compound & space group & case & theory & remark & result \\
\hline
orthorhombic Hf0.5Zr0.5O2(100) film on an amorphous SiO2 substrate & - & Zr atom (bonded to 6 O at 1.97 to 2.48 Å; 2.2 Å from the defect's centre; 1.5 Å into the orthorhombic Hf0.5Zr0.5O2 from the interface) at an O vacancy with added 2 H (charge +4; 0.7 Å into the amorphous SiO2 from the interface) in a stack & PBEsol ΔSCF on HSE06 geometries & atoms' shifts narrowly missed their lab check; one small model of the interface; the alloy is an ordered stand-in; the passivant doesn't stay bonded at the defect; a final state kept from drawing electrons into an empty level & Zr 3d XPS shift relative to the mean line of pristine orthorhombic Hf0.5Zr0.5O2 1.39 eV; initial-state ΔEB of Zr 3d relative to the mean line in orthorhombic Hf0.5Zr0.5O2 without the defect 1.38 eV; final-state part of the Zr 3d CLS vs. the mean line in the interior of defect-free o-Hf0.5Zr0.5O2 0.01 eV \\
hexagonal La2O3 & P-3m1, No. 164 & Hf on the La site adjacent to Zr on the La site, charge 0, on the O site with 4 La at 2.37 to 2.45 Å, atom: Zr with 5 O at 2.08 to 2.18 Å, part of the defect & HSE06 ΔSCF on r2SCAN geometries & such values missed their lab check, which had only other elements & Zr 3d core-level shift with respect to Zr_La in the +1 charge state -1.91 eV \\